{"formula": "InGaZnO4 (amorphous)", "case": "O atom (neighbours Ga at 1.95 Å (which has 5 O), Zn at 2.06 Å (4 O), In at 2.12 Å (5 O), In at 2.29 Å (5 O); 1.58 Å from the defect) at an O vacancy (charge +2; the missing O was bonded to 1 In, 1 Ga and 2 Zn; nearest metals Ga at 2.0 Å, Zn at 2.1 Å, Zn at 2.2 Å, In at 2.4 Å and Ga at 3.5 Å), 1 eV line broadening, absolute energy scale set by the measured peak of ZnO", "xc": "r²SCAN with a full core hole", "remark": "not checked against measurements; a learned potential made the glass", "peak cross-section of the O K-edge absorption (1st of 5 peaks) [Mb]": 1.26, "peak cross-section of the O K-edge absorption (2nd of 5 peaks) [Mb]": 0.78, "peak cross-section of the O K-edge absorption (3rd of 5 peaks) [Mb]": 0.65, "peak cross-section of the O K-edge absorption (4th of 5 peaks) [Mb]": 0.67, "peak cross-section of the O K-edge absorption (5th of 5 peaks) [Mb]": 0.42}